First-principles data

* TiB<sub>2</sub> (space group P6/mmm), osmium impurity atoms dissolved, Δμ<sub>i</sub> ≤ 0 and vacancy E<sub>f</sub> ≥ 0 as the only bounds on the rich limits, no limits from other compounds: r2SCAN (remark: not checked against measurements; may not be converged with the cell's size; this route is in doubt) activation energy for interstitial diffusion at equilibrium under Ti-rich conditions, referenced to the most stable site 8.19 eV, activation energy for interstitial diffusion at equilibrium under B-rich conditions, referenced to the most stable site 11.56 eV